DFT results

Calculations on a substitutional tungsten impurity at the sodium site in Ga4Na [I4/mmm, No. 139] (1 out of 5) with PBEsol yield an energy of substitution of 3.10 eV.
Calculations on the (010) surface plane of In2Ir [Fddd, No. 70] (5.0 Å thick film) with PBEsol yield a computed E_gap of 0.00 eV.
Calculations on W substituting for Zr in HfZrN2 [P4/mmm] (1 in 8) with PBE (remark: doubtful) yield a D(E) averaged from about 0.4 eV below to about 0.4 eV above EF of 0.321 states/eV per atom.
Calculations on NaLiCO3 [C2/m] with MACE-MPA-0 (machine-learned potential) yield a ΔEf of -1.87 eV/atom.
Calculations on the (110) surface plane of PtBa2H6 [Cmce, No. 64] (8.2 Å thick film) with PBEsol yield an EA of 1.79 eV.
With PBEsol, we obtain for a sheet of Sn3S2Se4 an EA of 5.27 eV.
Calculations on the (10-10) surface plane of Ru (4.6 Å thick film) with AM05 (remark: doubtful: it includes the strain energy of another functional's geometry) yield a γ_surf of 3.39 J m-2.
Calculations on the (110) surface of TiCoBi [F-43m] (4.2 Å film) with PBEsol yield a γ_surf of 1.45 J m-2.
Calculations on a substitutional chromium impurity at the nickel site (site 3 of 3) in Ni3Pd3Rb4S8 [C2, No. 5] (1 out of 6) with r²SCAN yield an energy of substitution of -0.51 eV.
With TPSS, we obtain for a two-dimensional structure of SnSb2Te4 [R-3m, No. 166] (2L) a me* of 0.10 m_0.
With PW91, we obtain for the (100) surface plane of orthorhombic MgSiN2 [Pna21, No. 33] (10.6 Å thick film) a valence band maximum below the vacuum level of 4.80 eV.
With SCAN, we obtain for the (010) surface plane of GaAl2As3 [Imm2, No. 44] (6.1 Å thick film) an EA of 4.83 eV.
Calculations on SnSi5C6 [Cm, No. 8] with PET-OMAD-S (machine-learned potential) yield an atomic volume of 11.2 Å³ per atom.
Calculations on a substitutional tantalum impurity at the tungsten site in alpha-WB (doped with 5% tantalum) with PBE yield a D(E) averaged from about 0.4 eV below to about 0.4 eV above EF of 0.300 states/eV per atom.
With LDA, we obtain for a (10-10) film of NbMo2 (about 12 Å thick ({211} on the underlying cubic axes), with W for the outermost Mo) a D(E) averaged from about 0.2 eV below to about 0.2 eV above EF of 0.722 states/eV per atom.
Calculations on a neutral aluminum vacancy defect (5-fold site) in Al2O3 [R3m, No. 160] (oxygen-rich, 35 atoms/cell) with MACE-MPA-0 (machine-learned potential) yield a defect formation energy of 3.30 eV.